First-principles data

[DD-PBE0] interstitial oxygen in amorphous gallium zinc oxide (Ga:Zn = 1:5), at a site where it rests at charge 0 as a peroxide ion, with O bonded to Zn at 1.94 Å, Zn at 2.00 Å, and O bonded to Zn at 1.96 Å, Zn at 1.97 Å, Fermi level at the conduction band minimum, against ½O2 (remark: a learned potential made the glass; not checked against measurements, and a related check on crystals missed; one site in one model): E_f (q = 0) = 0.71 eV, E_f (q = -2) = -2.48 eV
[r²SCAN on PBEsol geometries] OsAl in the amorphous state, melt-quenched (remark: a learned potential made the glass): D(EF) = 0.53 states/(eV atom), energy above the Pm-3m crystal = 0.332 eV/atom
[rev-vdW-DF2] SiH₃/IrSi(011), Si-terminated (axes b < a < c), 1.57 nm² cell (remark: not checked against measurements): average formation energy per adsorbed species at 2.5 per square nanometre, relative to SiH₄ and H₂ in the gas phase = -1.41 eV, average formation energy per adsorbed species at 3.8 per square nanometre, relative to SiH₄ and H₂ in the gas phase = -1.32 eV, average formation energy per adsorbed species at 5.1 per square nanometre, relative to SiH₄ and H₂ in the gas phase = -1.25 eV, average formation energy per adsorbed species at 7.6 per square nanometre, relative to SiH₄ and H₂ in the gas phase = -0.87 eV, average formation energy per adsorbed species at 8.9 per square nanometre, relative to SiH₄ and H₂ in the gas phase = -0.69 eV, average formation energy per adsorbed species at 10.2 per square nanometre, relative to SiH₄ and H₂ in the gas phase = -0.55 eV
[HSE06 hybrid DFT] alpha-SnO in P4/nmm, S incorporated on the O sublattice, with the pure elements as reservoirs (remark: an unsure finite-size correction; not checked against measurements): formation energy with the Fermi level at midgap = 3.21 eV, energetically most favorable charge state, Fermi level halfway between VBM and CBM = 0.00 e, E_f(q = 0, EF = E_VBM) = 3.21 eV
[r²SCAN+rVV10] dimer-reconstructed Si(100)-(2×1) surface with each dimer atom capped by one H, etch step (*Si)2(*SiH)GeH + HCl(g) → (*Si)2GeHCl + *SiH2 (HCl breaking the Ge-Si dimer bond; Ge in place of the reacting Si atom), 1.18 nm² cell (remark: not checked against measurements): adsorption energy E_ads prior to reaction, with negative values for exothermic adsorption = -0.15 eV, reaction energy relative to the separated reactants = -0.60 eV
[optB88-vdW//r²SCAN+rVV10] bare Cu(111), reaction Ta(NMe2)5 → Ta(NMe2)4* + NMe2* (Ta(NMe2)5 = pentakis(dimethylamido)tantalum) at a full inhibitor layer of acetylacetone (enol) (bound by Hacac → C5H7O2* + ½ H2; 2.7 per nm²), 1.48 nm² cell (remark: not checked against measurements; a product has no bond to the surface, and might desorb; the inhibitors move aside, over an unknown barrier): reaction energy before product desorption, relative to the separated reactants = 0.84 eV
[rev-vdW-DF2//r²SCAN+rVV10] hydroxylated (0001) face of hexagonal wurtzite ZnO with OH in bridging positions at 5.6 groups per nm², reaction HfCl4 → HfCl3* + Cl*, 1.08 nm² cell (remark: r2SCAN+rVV10 missed its lab check on barriers; the polar slab has an unscreened field): ETS − E(separated reactants) = -2.87 eV
[LAK] NiSi in Pmmn, with the a axis shorter than b (remark: not checked against measurements): (ρ₀λ)_a, constant mean free path = 14.9 ×10⁻¹⁶ Ω m², (ρ₀λ)_b, constant mean free path = 16.6 ×10⁻¹⁶ Ω m², ρλ along the c axis at constant λ = 11.4 ×10⁻¹⁶ Ω m², ρλ averaged over directions at constant λ = 13.9 ×10⁻¹⁶ Ω m²
[r2SCAN meta-GGA] TiSi₂ in Fddd, C54 structure, axes b < a < c, in biaxial tension in (100), equal strains in the plane, free along its normal (remark: past the first instability in r2SCAN): change in volume when biaxially strained by 10% = 19.1 %, change in volume when biaxially strained by 12% = 22.5 %, change in volume when biaxially strained by 14% = 25.4 %, change in volume when biaxially strained by 16% = 26.3 %
[r²SCAN ΔSCF on r²SCAN+rVV10 geometries] bare Ru(0001), O atom (in C9H9O3Ru; bonded to C; one of 3 alike) of the adsorbed product of the step Ru(dmbd)(CO)3 → C9H9O3Ru* + H* (Ru(dmbd)(CO)3 dissociates at a C-H bond of one of the diene's methyls; dmbd = 2,3-dimethylbutadiene), coverage 0.99 per nm² (remark: not checked against measurements; the product may have lower forms): initial-state part of the O 1s shift (relative to O bonded to C in gaseous Ru(dmbd)(CO)3, after adding the adsorbate-free surface's work function) = 1.20 eV
[ωB97X-D3(BJ)] gaseous Si(SiCl3), name: (trichlorosilyl)silicon: ZPVE = 0.174 eV, lowest harmonic vibrational frequency = 105 cm-1, max. harmonic vib. freq. = 635 cm-1
[rev-vdW-DF2//r²SCAN+rVV10] bulk solid HfF₄ in C2/c, etch reaction HfF4(s) + TMEDA(g) → HfF4(TMEDA)(g) (TMEDA = tetramethylethylenediamine) (remark: only r2SCAN+rVV10 has a lab check's verdict): overall reaction energy, normalized per atom removed = 0.13 eV
[HSE06 on r²SCAN geometries] an extra Li atom in amorphous SiOCN with 11% H, mean over cells' lowest sites (remark: not checked against measurements; the glass is a bond-switching model; charge or spin leaves the guest in some cells): (+1/0) donor level above the valence band = 4.38 eV
[HSE06 hybrid DFT] O-deficient site (V_O) with added H close to the a-HfO₂/a-InGaZn₄O₇ interface, 1.0 Å into the amorphous HfO2 from interface 1 (remark: one site in one model; includes a wider rearrangement of the stack; not checked against measurements): energy required to remove the H atom to a free neutral atom at fixed defect charge +1 = 4.60 eV
[PBEsol (partly with r²SCAN force constants) + T-matrix and Boltzmann transport] B3 AlP, Sn incorporated on the P sublattice, charge -1, no free-carrier scattering (remark: the same calculation in r2SCAN missed its lab check on dopants that give free carriers; the defect's scattering is probably a little low): lattice thermal conductivity κL (300 K, 1e17 defects/cm³) = 82.0 W/m-K, lattice thermal conductivity at room temperature for a defect concentration of 1 × 10¹⁸ cm⁻³ = 77.7 W/m-K, phonon thermal conductivity at room temperature and a defect density of 1 × 10¹⁹ cm⁻³ = 63.0 W/m-K, lattice thermal conductivity at room temperature for a defect concentration of 1 × 10²⁰ cm⁻³ = 36.2 W/m-K, lattice part of the thermal conductivity at room temperature with 1 × 10²¹ defects per cm³ = 13.1 W/m-K
[rev-vdW-DF2] CH₂C(C)O* dissociation to CHC(C)O* + H* at the (321) surface of molybdenum (remark: this method missed its lab check): Ea from the adsorbed reactant = 0.50 eV
[rev-vdW-DF2] free-standing 2H-WSe₂ monolayer with Zr at the W site (remark: such values missed their lab check): (−1/−2) double acceptor level above the valence band = 1.34 eV, (−1/−2) double acceptor level below the conduction band = 0.26 eV, ε(-1/-2) − E_vac = -3.97 eV
[a mean-field microkinetic model on optB88-vdW//rev-vdW-DF2 (worse than guessing on published processes)] thermal ALD of Ir on Ir(111) from Ir(acac)(CO)2, then AlH3(N(CH3)3), doses: 10 Pa for 2 s then 100 Pa for 10 s, with 5 s purges, acac: acetylacetonate (remark: this model missed its lab check; the model has no sink for the precursor's carbon, so any that stays limits growth; unlimited, CVD-like growth from an endless supply of gas, off the film's composition, with solid C favoured; the co-reactant alone keeps depositing its own metal): net per-cycle Ir growth at 400 °C = 9.2 atoms/nm²
[DFT (PBEsol)] HfSi₂ in Cmcm, substitutional Hf on the Si sublattice paired with a single Si vacancy (remark: the same calculation in r2SCAN missed its lab check on diffusion in compounds): activation energy for diffusion along c (formation + migration), stoichiometric crystal at 300 °C = 5.19 eV, activation energy for c-axis migration, measured from the lowest-lying metastable configuration on the path = 0.95 eV
[a collision-limit estimate on r²SCAN-D4//PBE0-D3(BJ)] gas-phase reaction MoO2(NH2)2 → MoO2(NH2) + NH2 (remark: not checked against measurements): upper limit of log10 k∞ (k∞ in s⁻¹) at 200 °C = -21.9, upper limit of log10 k∞ (k∞ in s⁻¹) at 300 °C = -14.8, upper limit of log10 k∞ (k∞ in s⁻¹) at 400 °C = -9.9
[r²SCAN on HSE06 geometries] 4H-SiC in P63mc, Al on Si's site next to interstitial H, 4H polytype, charge -1, spin 1/2, on the quasi-cubic site of Si, about Cs symmetry, nucleus: Si with 4 C at 1.87 to 1.91 Å and 1 H at 1.94 Å, 1.94 Å from the atom with the most spin, mean of 2 alike (remark: this charge is never the stable one): net spin within the atom's Voronoi cell = 0.013 electrons
[HSE06 hybrid DFT] monoclinic ZrO₂ in P2₁/c, La incorporated on the Zr sublattice, charge 0, spin 1/2, about C1 symmetry, nucleus: La with 7 O at 2.25 to 2.44 Å, part of the defect, 2.37 Å from the atom with the most spin (remark: a lower, rearranged state exists): net spin within the atom's Voronoi cell = 0.023 electrons, atomic s spin population ρs (PAW sphere) = 0.003 electrons, net p-electron spin within the atom's projector augmented-wave sphere = 0.015 electrons, d contribution to the site's PAW-sphere spin magnetisation = 0.003 electrons, f-projected spin magnetization within the atom's PAW sphere = 0.003 electrons
[LAK + Landauer transport] Cu solute at the fcc Rh Σ7 (321)[1̄11] STGB, substituting for Rh, 3.7 solute atoms per nm² (remark: the same calculation in r2SCAN missed its lab check on pure metals' clean boundaries; may not be converged): added area-specific resistance vs. the undoped boundary = -0.053 fΩ m², area-normalized resistance = 0.441 fΩ m², 1 − T̄ (T̄ = mean electron transmission probability) = 50.6 %, specific Landauer conductance (per unit area) = 1.148 ×10¹⁵ S/m²
[r2SCAN meta-GGA] amorphous oxide with a metal composition of In:Ga:Zn = 1:3:6, O atom (bonded to 4 Zn; 3.29 Å from the defect) at an O vacancy (charge 0; the missing O was bonded to 1 In, 1 Ga and 2 Zn; nearest metals Ga at 1.7 Å, Zn at 1.7 Å, Zn at 1.9 Å, In at 2.8 Å and Ga at 3.5 Å) (remark: not checked against measurements; a learned potential made the glass; with the core hole its sign may differ): initial-state oxygen 1s core-electron binding energy minus its mean value in the film without defects = -0.01 eV, ΔEB(O 1s, initial state) with respect to the same site in the defect-free cell = 0.02 eV